gas-phase reaction MoO2(Me-amd)2 + H2 → MoO2H(Me-amd) + HMe-amd, Me-amd: N,N'-dimethylacetamidinato / CCSD(T)//PBE0-D3(BJ) (remark: not checked against measurements) / 298 K reaction enthalpy: 80.6 kJ/mol
gas-phase reaction CH3CH(CH3)NCHCHNC(CH2)CH3 → CH3C(CH2)NCHCHNH + CH3CHCH2 / PBE0-D3(BJ) (remark: not checked against measurements) / ΔHr(T = 298 K): 105.0 kJ/mol / reaction entropy change, ΔSr, at 298 K and 1 bar: 182 J/(mol K)
gas-phase reaction Cu(NEtMe) → Cu(NHMe) + C2H4 / ωB97M(2)//PBE0-D3(BJ) (remark: not checked against measurements) / 298 K reaction enthalpy: 84.5 kJ/mol
gas-phase reaction VCp2 + H2O → VCp(OH) + CpH / ωB97M-V//PBE0-D3(BJ) (remark: not checked against measurements) / 298 K reaction enthalpy: 118.7 kJ/mol / free energy change ΔG for the reaction at 298 K, 1 bar: 106 kJ/mol / free energy change ΔG for the reaction at 500 K, 1 bar: 97 kJ/mol / free energy change ΔG for the reaction at 700 K, 1 bar: 87 kJ/mol
gas-phase reaction In(NEtMe)3 + H2O → In(NEtMe)2(OH) + HNEtMe / r2SCAN-D4//PBE0-D3(BJ) (remark: not checked against measurements) / 298 K reaction enthalpy: -28.6 kJ/mol
the gas-phase reaction Br2 → 2 Br / r2SCAN-D4//PBE0-D3(BJ) (remark: not checked against measurements) / ΔHr(T = 298 K): 191.7 kJ/mol
the gas-phase reaction YF3 + H2O → YF2(OH) + HF / CCSD(T)//PBE0-D3(BJ) (remark: not checked against measurements) / 298 K reaction enthalpy: 49.0 kJ/mol
the gas-phase reaction RuH2(PF3)4 + NH3 → RuH(NH2)(PF3)4 + H2 / r2SCAN-D4//PBE0-D3(BJ) (remark: not checked against measurements; a species has a lower, rearranged form) / 298 K reaction enthalpy: 174.2 kJ/mol
gas-phase reaction SnMe(NMe2)3 + H2O → SnMe(NMe2)2(OH) + HNMe2 / PBE0-D3(BJ) (remark: not checked against measurements) / 298 K reaction enthalpy: -26.0 kJ/mol / ΔS(298 K, 1 bar) for the reaction: 34 J/(mol K)
gas-phase reaction Te(NHtBu)2 → Te(NH2)(NHtBu) + Me2C=CH2 / r2SCAN-D4//PBE0-D3(BJ) (remark: not checked against measurements) / 298 K reaction enthalpy: 68.9 kJ/mol
the gas-phase protolysis Rh(acac)3 + HI → Rh(acac)2I + Hacac, Hacac: acetylacetone (enol), acac: acetylacetonate / r2SCAN-D4//ωB97X-D3(BJ) (remark: the same calculation in ωB97M-V missed its lab check on transition metals' reaction enthalpies) / ΔHr(T = 298 K): 41.7 kJ/mol
the gas-phase reaction IrF5 + H2 → IrHF4 + HF / r2SCAN-D4//PBE0-D3(BJ) (remark: not checked against measurements; spin-orbit coupling is treated only roughly; a ground state's spin is unsure) / 298 K reaction enthalpy: -141.5 kJ/mol
gas-phase reaction Sc(OiPr)3 → ScH(OiPr)2 + Me2CO / PBE0-D3(BJ) (remark: not checked against measurements) / 298 K reaction enthalpy: 231.8 kJ/mol / ΔS(298 K, 1 bar) for the reaction: 174 J/(mol K)
gas-phase ligand exchange RhCp(CO)2 + AlH3 → RhH(CO)2 + AlH2Cp / CCSD(T)//ωB97X-D3(BJ) (remark: not checked against measurements) / ΔHr(T = 298 K): 116.7 kJ/mol
gas-phase reaction Cu(iPr-amd) → Cu + iPr-amd, iPr-amd: N,N'-diisopropylacetamidinate / rev-vdW-DF2//PBE0-D3(BJ) (remark: not checked against measurements) / ΔHr(T = 298 K): 253.6 kJ/mol
gas-phase formation of HfHF₃ and BH₂F from HfF₄ and BH₃ via ligand exchange / PW6B95-D3(BJ)//ωB97X-D3(BJ) (remark: not checked against measurements) / ΔHr(T = 298 K): 60.8 kJ/mol